Simulation summary

isolated Mo adatom on a pseudomorphic Ru monolayer on Cu(111) by RPBE (remark: not checked against measurements; the search for paths was incomplete; a saddle lies slightly off the traced path; the adatom is partly embedded, or the surface buckles under it; the added element's arrangement is assumed) → adatom migration barrier for hopping in the most favorable direction 0.258 eV
Ni/Ru(0001) (single adatom) by DFT-PBEsol (remark: the same calculation in r2SCAN+rVV10 missed its lab check on barriers) → adatom migration barrier for hopping in the most favorable direction 0.272 eV